{"compound": "MnAl2", "space_group": "#15", "method": "r²SCAN with spin–orbit coupling", "m_orb(Mn) for M ∥ b [μ_B]": 0.019, "orbital magnetic moment of manganese with spins along [0.19 0 1] [μ_B]": 0.018}
{"compound": "LaAu3F12", "space_group": "R-3c", "method": "DFT-r2SCAN", "principal component of the electric field gradient at the lanthanum site [×10²¹ V/m²]": -2.83, "La NQCC (absolute value) [MHz]": 14.1, "maximum lanthanum nuclear quadrupole resonance (NQR) frequency [MHz]": 3.02, "principal component of the electric field gradient at the gold site [×10²¹ V/m²]": -19.4, "electric field gradient asymmetry η at the gold nucleus": 0.14}